First-principles data

Crystal; Symmetry; Method; Remark; Net moment [μB per atom]
W6Fe7 mu phase; -; r²SCAN+rVV10; -; 0.00
As4 Ga3 Mn1; I-42m; r²SCAN; -; 0.50
N4 Nb1 Ni1 Ti2; Cm; r²SCAN; -; 0.12
bismuth oxyfluoride (BiOF); I-4; r²SCAN; -; 0.00
B1 Ru4; P-3m1; r²SCAN; -; 0.00
La2 Sb3 V5; R-3m; r²SCAN+rVV10; -; 0.03
Cu5 Fe1 O4; P-1; r²SCAN+U; -; 0.00
Fe3 La3 V4; P4/nmm; r²SCAN; the magnetic order is undecided; 0.14
C2 Mo2 Ta1; Cmcm; r²SCAN; -; 0.00
RuO3; P21/c; HSE06+D3; -; 0.00
Al2 Ni1 O6 Ti1; R3; r²SCAN; the magnetic order is undecided; 0.20
B1 Hf1 O5 Rh1; Pna2_1; r²SCAN; -; 0.00